Calculated properties

| Compound | Case | Functional | Remark | Highest filled level relative to the vacuum (on the atom's side) [eV] | Lowest empty level relative to the vacuum (on the atom's side) [eV] |
|---|---|---|---|---|---|
| Pb adatom on free-standing 1L 1H-MoSe2 with one top-face Se atom exchanged for O | where it lands from above, in a periodic sheet of 81 atoms | r2SCAN+rVV10 | - | -4.20 | -3.92 |
| one Ga atom on free-standing monolayer h-BN with a 21.8° tilt boundary of pentagons and heptagons, with N-N bonds | where it lands from above, in a periodic sheet of 96 atoms | HSE06+rVV10 on r2SCAN+rVV10 geometries | the cell has a second, opposite boundary | -5.87 | -3.92 |